DFT results

[rev-vdW-DF2] NO(ads) on Ir(100): shortest adsorbate-to-substrate N–Ir bond distance = 1.98 Å, intra-adsorbate N–O bond length = 1.19 Å